First-principles data

DFT-LDA gives SnZnS2 [R3m] a formation energy of -0.54 eV per atom.

DFT (PBEsol) gives Ga₅Al₃Sb₂As₆ [Amm2, No. 38] a formation energy of -0.28 eV per atom.

WC predicts that CsRbH₂I₄ [I422, No. 97] has a formation energy of -1.09 eV per atom.

DFT (PBEsol) gives Rb2SeBr4I2 [C2/m] a formation energy of -1.02 eV per atom.

DFT (PBEsol) predicts that TiCu₂Pt₂ [I4/mmm, No. 139] has a formation energy of -0.28 eV per atom.

SCAN predicts that Pb₂TiS₃Se₃ [P3m1, No. 156] (remark: doubtful: it includes the strain energy of another functional's geometry) has a formation energy of -0.42 eV per atom.

DFT (PBEsol) predicts that Sn4S3Se [I4/mmm] has a formation energy of -0.45 eV per atom.

PET-OMat-S+D3(BJ) (machine-learned potential) gives InGaSe2I2 [Cm] a formation energy of -0.64 eV per atom.

rSCAN gives HfSnS₄ [Pnc2, No. 30] a formation energy of -1.01 eV per atom.

r2SCAN meta-GGA gives Ca₂DyS₃ [P3̄m1, No. 164] a formation energy of -2.45 eV per atom.

DFT (PBEsol) predicts that Al₄PAs₂Sb [P4̄m2, No. 115] has a formation energy of -0.35 eV per atom.

AM05 gives Pb₅Hg₂S₆Se [Imm2, No. 44] (remark: doubtful: it includes the strain energy of another functional's geometry) a formation energy of -0.24 eV per atom.

DFT (PBEsol) predicts that PdZn₇ [Fm3̄m, No. 225] has a formation energy of -0.16 eV per atom.

AM05 gives NiCuAl [Amm2, No. 38] a formation energy of -0.14 eV per atom.

DFT-LDA predicts that C₃Si₇ [R3m, No. 160] (remark: doubtful: it includes the strain energy of another functional's geometry) has a formation energy of 0.28 eV per atom.

DFT-LDA gives CsLiSe [P4/nmm, No. 129] a formation energy of -1.27 eV per atom.

DFT-LDA gives W₆AlSi [Pm3̄, No. 200] a formation energy of -0.10 eV per atom.

r2SCAN+D3(BJ)-ATM gives FrNa₃I₄ [Cmmm, No. 65] a formation energy of -1.66 eV per atom.

MS2 predicts that AlLa₂ [C2/c, No. 15] (remark: doubtful: it includes the strain energy of another functional's geometry) has a formation energy of -0.24 eV per atom.

HSE06 hybrid DFT predicts that TaNbZnNi [P4mm, No. 99] (remark: doubtful: it includes the strain energy of another functional's geometry) has a formation energy of -0.10 eV per atom.

DFT-LDA gives Cu₂HgSnS₂TeSe [Cm, No. 8] (remark: doubtful: it includes the strain energy of another functional's geometry) a formation energy of -0.26 eV per atom.

HSE06 hybrid DFT predicts that CuPdAs [P4/nmm, No. 129] has a formation energy of -0.24 eV per atom.

HSE06 hybrid DFT predicts that ZrNiAuAl [P-3m1] has a formation energy of -0.65 eV per atom.

r2SCAN meta-GGA predicts that alpha-CaF₂ (starting from the CaF2 prototype) has a formation energy of -4.26 eV per atom. Experimentally, it has a formation enthalpy of -1228 kJ/mol (298 K).

HSE06 hybrid DFT gives BaSrZnMoO₆ [F4̄3m, No. 216] a formation energy of -2.37 eV per atom.

RPA@r2SCAN gives TlIn₃F₄ [I4mm, No. 107] a formation energy of -1.73 eV per atom.

DFT (PBEsol) predicts that Cs₂AuAs [Cmcm, No. 63] has a formation energy of -0.49 eV per atom.

r2SCAN+D3(BJ)-ATM gives SrMgAg₅ [I4̄m2, No. 119] a formation energy of -0.19 eV per atom.

DFT (PBEsol) predicts that TlLiMg₃O₄ [Cm, No. 8] has a formation energy of -2.10 eV per atom.

r2SCAN meta-GGA predicts that Sr₂ScSbO₆ [R3̄, No. 148] has a formation energy of -2.97 eV per atom.

r2SCAN meta-GGA predicts that BeCd₄Se₅ [I4̄, No. 82] has a formation energy of -0.78 eV per atom.

DFT (PBEsol) gives Cd₂Zn₂SSe₃ [R3m, No. 160] a formation energy of -0.60 eV per atom.